First-principles data

Compound & System & Functional & Remark & Result \\
\hline
interstitial O near the interface of Al2O3 on Ga-terminated GaAs(001) & 1.4 Å into the amorphous Al2O3 from interface 2, the lower cation-terminated (001) face of GaAs against Al2O3, bonded to 1 Al + 1 O at charge 0, bonded to 1 Al + 1 Ga at charge -2 & HISS & one site in one model; one charge is only metastable; the same calculation in HSE06 missed its lab check & thermodynamic charge transition level ε(0/-2) referenced to the GaAs valence band maximum -0.18 eV \\
Ga_As substitutional defect near the HfO$_2$/GaAs(110) interface & 1.1 Å deep in GaAs, measured from interface 1 (upper (110) face of GaAs against HfO$_2$), 3 Ga + 1 Hf neighbours & TASK & one site in one model; not converged with the cell's size; the same calculation in HSE06 missed its lab check & thermodynamic charge transition level ε(0/-1) referenced to the GaAs valence band maximum 1.00 eV; thermodynamic charge transition level ε(-1/-2) referenced to the GaAs valence band maximum 1.04 eV \\